Computed values

the homogeneous gas reaction WO2Cl2 + HCOOH → WO(HCOO)(OH)Cl2 (addition route) was studied in ωB97X-D3(BJ), where its partial charge on the product's tungsten atom (Hirshfeld scheme) equals 0.78 e.